r2SCAN+U run on Ti2VP3O12 (space group R-3c) finished: volume = 12.3 Å³/atom
r2SCAN+rVV10 run on In3MgSc4 (space group I4/mmm) finished: density = 5.15 g/cm³, energy above competing phases = 16 meV/atom, cohesive energy = 3.79 eV/atom, states at Fermi level = 0.53 per eV per atom